* amorphous InGaZnO4 (cooled at 3 K/ps), Ga atom (with a share of the trapped electrons; neighbours O at 1.85, 1.86 and 1.95 Å; nearest metal In at 2.62 Å; 1.54 Å from the defect) at an O vacancy (charge 0; the missing O was bonded to 2 In and 1 Ga; nearest metals Ga at 1.5 Å, In at 1.8 Å, In at 2.4 Å, Zn at 3.2 Å and Zn at 3.2 Å): LAK ΔSCF on r2SCAN geometries (remark: not checked against measurements; a learned potential made the glass) core-electron binding energy shift ΔCEBE of Ga 2p from the Ga mean in the defect-free film -0.38 eV
* monoclinic Ga2O3, nearest-neighbor H(i)–F(O) pair, charge 0, on the O site with 3 Ga at 1.84 to 1.94 Å, atom: Ga with 1 H at 1.61 Å, 3 O at 1.86 to 1.89 Å and 1 F at 2.08 Å, 1.6 Å from the defect: PBEsol ΔSCF on r2SCAN geometries (remark: such values missed their lab check, which had only other elements) ΔE_B(Ga 2p) relative to the same site in the perfect lattice -0.23 eV, Ga 2p core-level shift with respect to the site-averaged pristine bulk value -0.17 eV